Calculated properties

Compound; Symmetry; Case; Method; Result
Sc2YN3; P-3m1; -; PET-OMat-S (machine-learned potential); bulk modulus B 177 GPa
Bi3Sn2Ag3Au7; P3m1; -; TPSS; average DOS within approximately ±0.4 eV of the Fermi level 0.355 states/eV per atom
CuBaP; P6_3/mmc; -; PET-OMAD-S (machine-learned potential); volume 22.5 Å3/atom
BAs; P63mc; on the lattice of BP; DFT (PBEsol); "elastic stiffness constant C33 582.9 GPa; elastic stiffness constant C44 120.3 GPa"
Ti2Hf4C3N3; Pm; [001], [010] shear strain component = +4.5%; DFT (PBEsol); "average DOS within approximately ±0.4 eV of the Fermi level 0.269 states/eV per atom; total energy per atom referenced to zero strain 14.30 meV/atom; τ 9.118 GPa"
NiCoB; Ima2; biaxial ε_∥ = -1.5%, (001) plane; DFT (PBEsol); net spin moment 0.27 Bohr magnetons per atom
CSi7; Amm2; under uniaxial strain of +1% in the [010] direction; GFN1-xTB (tight binding); "average DOS within approximately ±0.2 eV of the Fermi level 0.134 states/eV per atom; total energy per atom referenced to zero strain 0.863 meV/atom; tension-positive uniaxial stress 1.411 GPa"
Al4Ga4N7As; Pm; -; PET-OMat-S (machine-learned potential); formation energy per atom -0.71 eV/atom